Q: What does DFT-PBE give for the (100) surface of monoclinic GeSi₃TaTi (C2) (8.5 Å film)?
A: The ⟨d_NN⟩ is 2.545 angstrom, the slab thickness d between the centres of the outermost atoms is 6.688 angstrom and the min. internuclear distance is 2.455 angstrom.

Task: estimate the PBE+D3(BJ) result for a free-standing 2D crystal of monoclinic ordered ScSbS₁.₅Te₁.₅ (Cm) (1 layer).
Answer: ⟨d_NN⟩ 2.654 angstrom, geometric thickness (center to center of the outermost atoms) 7.231 angstrom, length of lattice vector a 3.929 angstrom and lattice parameter b 7.030 angstrom

Task: estimate the DFT-PBE result for the (112̄0) surface of trigonal ordered Al₀.₅Ga₀.₅N (P3m1) (4.8 Å film).
Answer: ⟨d_NN⟩ 1.857 angstrom, slab thickness d between the centres of the outermost atoms 3.317 angstrom and min. internuclear distance 1.792 angstrom

Task: estimate the DFT-PBE result for the (112̄0) surface of trigonal AsMnSbTi (P3m1) (3.7 Å film).
Answer: ⟨d_NN⟩ 2.541 angstrom, slab thickness d between the centres of the outermost atoms 3.051 angstrom and min. internuclear distance 2.485 angstrom

Q: What does PBE+D3(BJ) give for a sheet of Ta2PdSe6 (C2/m) (2 layers)?
A: The ⟨d_NN⟩ is 2.532 angstrom, the geometric thickness (center to center of the outermost atoms) is 10.01 angstrom and the average interlayer spacing is 6.095 angstrom.

Task: estimate the DFT-PBEsol result for the (010) surface of orthorhombic Ge₂Si₄W₃ (Fmm2) (6.9 Å film).
Answer: ⟨d_NN⟩ 2.542 angstrom, slab thickness d between the centres of the outermost atoms 5.036 angstrom and min. internuclear distance 2.481 angstrom

Q: What does DFT-PBE give for a film, in (001) orientation, of calcium dibromide (about 11 Å thick, with Sn for the outermost Ca)?
A: The ⟨d_NN⟩ is 2.842 angstrom, the geometric thickness (center to center of the outermost atoms) is 8.677 angstrom and the nearest-neighbour separation between a substitutional atom and the host film is 2.804 angstrom.

Task: estimate the DFT-PBE result for the (110) surface of cubic MnNi₂Si (Fm3̄m) (8.1 Å film).
Answer: ⟨d_NN⟩ 2.418 angstrom, slab thickness d between the centres of the outermost atoms 6.476 angstrom and min. internuclear distance 2.388 angstrom